Simulation summary

optB88-vdW//r²SCAN+rVV10 gives the reaction Ru(chd)(CO)3 → Ru(chd)(CO)3* (between the inhibitors; Ru(chd)(CO)3 = tricarbonyl(1,3-cyclohexadiene)ruthenium) at a full inhibitor layer of (dimethylamino)trimethylsilane (bound by SiMe3(NMe2) → SiC5H14N* + ½ H2; 1.9 per nm²) on Ru(0001) (clean surface) (1.57 nm² supercell) (remark: not checked against measurements; the inhibitors move aside, over an unknown barrier) an energy of the adsorbed products relative to the separated reactants of -2.39 eV.